MoNb11 (Cmmm)
functional: PET-OMAD-S (machine-learned potential)
formation energy: -0.02 eV/atom

LaCr2P2 (I4/mmm), (101) surface, 10.7 Å film
functional: PBEsol+DMFT
long-time d-shell moment in the paramagnet (maximum over sites): 3.320 μ_B
largest unscreened (instantaneous) d-shell local moment: 3.593 μ_B

PdMoHf2 (Fm-3m)
functional: PET-MAD-S 1.6 (machine-learned potential)
K0: 153 GPa

PdSc6Si2 (10-10) (P-62m), 6.3 Å thick film
functional: r2SCAN
mean nearest-neighbour distance: 2.695 Å
geometric slab thickness excluding atomic radii: 4.976 Å
separation of the closest pair of atoms: 2.641 Å

CdZn3S2Te2 (P3m1)
functional: r2SCAN+SOC
calculated largest spacing between adjacent energy levels near the Fermi level: 0.557 eV
calculated electronic gap between occupied and empty levels: 0.557 eV

Al7Fe5La (C2)
functional: PBEsol
DOS near EF (about ±0.4 eV): 0.697 states/eV per atom
spin polarization near the Fermi level: -16.69 %
largest local spin magnetic moment μ_spin: 2.010 μ_B

ZnInLaTeSe2 (Pm)
functional: r2SCAN
harmonic mean of the directional hole effective masses: 0.612 m0
GH: 13.09 GPa
Hill-averaged Young's modulus: 32.48 GPa
mixing enthalpy with respect to P21/m LaInZnTe3 and P21/m LaInZnSe3: -0.290 meV/atom
polycrystalline Poisson's ratio ν (Hill average): 0.241
vL (polycrystal): 2.724 km/s

Al2SiS (I-42d), Se substituting for S, 25% Se
functional: HSE06
lattice constant a: 5.585 Å
lattice constant c: 11.32 Å
average nearest-neighbor distance at the 4-coordinate dopant site: 2.516 Å
ΔV/V (per-atom volumes): 2.053 %

Ga2IrVZr4 (I4/mmm)
functional: r2SCAN+rVV10
calculated energy gap: 0.00 eV

YHf5N6 (C2/m), (010) surface, 14.5 Å film
functional: HSE06
WF: 3.49 eV

RuTi2 (010) (Cmcm), 6.6 Å thick film
functional: BEEF-vdW
remark: doubtful: it includes the strain energy of another functional's geometry
surface energy γ: 2.39 J/m2

HgGeSe (110) (Pmn2_1), 6.6 Å thick film
functional: PBEsol
mean nearest-neighbour distance: 2.603 Å
geometric slab thickness excluding atomic radii: 4.413 Å
separation of the closest pair of atoms: 2.509 Å

Mn2FeB2 (P4/mbm), (101) surface, 6.4 Å film
functional: r2SCAN
remark: doubtful
WF: 4.26 eV

Pb3Sr5F (Fmmm), neutral Sr vacancy (V_Sr) (4-fold site), 36-atom supercell
functional: r2SCAN+SOC
DOS near EF (about ±0.4 eV): 0.516 states/eV per atom

Np2Se5 (P4_2/nmc), neutral Se vacancy (V_Se) (4-fold site), 28-atom supercell
functional: PBEsol
remark: doubtful
total spin moment ms of the cell: 28 μ_B

Mg6Pd2Cu (P-3m1)
functional: PBEsol
DOS near EF (about ±0.4 eV): 0.335 states/eV per atom

MoSi2-type Au2Al (I4/mmm), (101) surface, 9.3 Å film
functional: r2SCAN+SOC
DOS near EF (about ±0.2 eV): 0.327 states/eV per atom

RhNbO4 (P2/c), (001) surface, 10.2 Å film
functional: PBEsol
CBM depth below vacuum: 5.66 eV

Sc5As4Se (110) (I4/m), 18.1 Å thick film
functional: r2SCAN+D3(BJ)-ATM
calculated energy gap: 0.00 eV

SnPt3S8 (P-3m1)
functional: r2SCAN+D3(BJ)
harmonic mean of the directional hole effective masses: 0.933 m0
mixing enthalpy with respect to P-3m1 SnS2 and P-3m1 PtS2: -8.366 meV/atom

Hf4CN3 (P-3m1)
functional: MACE-MPA-0 (machine-learned potential)
formation energy: -1.55 eV/atom

CaSrNCl (R3m)
functional: HSE06
formation energy: -1.53 eV/atom

AgSbH4F2 (I4/mmm)
functional: HSE06
remark: doubtful: it includes the strain energy of another functional's geometry
formation energy: -0.41 eV/atom

Au6RhZr2 (C2/m)
functional: HSE06
DOS near EF (about ±0.2 eV): 0.302 states/eV per atom